r2SCAN+rVV10 run on KHg2ScCl8 (space group P-1) finished: energy of formation = -1.60 eV per atom
DFT-r2SCAN run on Sc₃Pd₄Zn₄ (space group Immm) finished: energy of formation = -0.61 eV per atom
DFT-r2SCAN run on Ba₂Ag₂Au (space group C2/m) finished: energy of formation = -0.46 eV per atom
DFT-r2SCAN run on Y₂Au₂GeSi (space group P3m1) finished: energy of formation = -0.91 eV per atom
DFT-r2SCAN run on SrAu4In (space group F-43m) finished: energy of formation = -0.44 eV per atom
r2SCAN+rVV10 run on C₃H₄BN₂Cl₃ (space group P1̄) finished: energy of formation = -0.51 eV per atom
DFT-r2SCAN run on WNi₁₂Sn₃ (space group P4/mmm) finished: energy of formation = -0.10 eV per atom
DFT-r2SCAN run on Y₅Ir₁₉P₁₂ (space group P6̄2m) finished: energy of formation = -0.89 eV per atom